| formula | symmetry | system | method | result |
|---|---|---|---|---|
| AlAu2Sc | No. 225 | (110) face, 9.2 Å thick layer | MS-B86bl | density of states within about 0.2 eV of the Fermi level 0.462 states/eV per atom |
| CoFe6 | No. 139 | (110) face, 4.0 Å thick layer | r2SCAN meta-GGA | density of states within about 0.2 eV of the Fermi level 1.005 states/eV per atom; spin polarisation near the Fermi level -73.66 %; largest spin moment on one atom 3.016 μB |
| Sc2PtSn | P4/mmm | - | optPBE-vdW | density of states within about 0.2 eV of the Fermi level 0.658 states/eV per atom; mean Fermi velocity 3.959 10⁵ m/s |
| In4Cu2Sr3 | No. 12 | - | AM05 | density of states within about 0.2 eV of the Fermi level 0.500 states/eV per atom |